| formula | symmetry | theory | result |
|---|---|---|---|
| Sr2CuGe2 | C2/m | DFT (r2SCAN) | L* 71; CIELAB red-green coordinate a* -3; CIELAB yellow-blue coordinate b* 3; chroma C* 4 |
| Ca₃RhBi₃ | C2/m | r2SCAN+rVV10 | average Bader volume of Ca 15.4 Å³; average Bader volume of Rh 26.9 Å³; average Bader volume of Bi 40.9 Å³ |
| Ca3Ag4Sn7 | C2/m | DFT (r2SCAN) | atomic volume 24.9 A^3/atom |
| NaAcTc₂O₈ | I-4 | DFT (r2SCAN) | absolute local spin moment on Tc including SOC 0.41 μB |
| BaYPt₂P₂ | P-3m1 | DFT (r2SCAN) | first-neighbor distance r(Pt–P) 2.40 angstrom; first-neighbor distance r(Y–Pt) 3.05 angstrom; first-neighbor distance r(Ba–P) 3.39 angstrom |
| KMnPuCl₆ | P-31c | r2SCAN+U+rVV10 | net spin moment 0.00 Bohr magnetons per atom |
| MgAu₂Al | P4/mmm | DFT (r2SCAN) | ⟨q_Bader⟩(Mg) 1.63 e; ⟨q_Bader⟩(Au) -1.75 e; ⟨q_Bader⟩(Al) 1.87 e |
| Cu₃WO₆ | Pa-3 | DFT (r2SCAN) | pressure derivative of the band gap 8.1 meV/GPa; calculated bandgap volume deformation potential αV -1.06 eV; calculated change in the smallest direct energy gap per unit volumetric strain -1.15 eV; fractional change in magnetic moment per fractional change in volume 0.41; incompressibility K 131 GPa |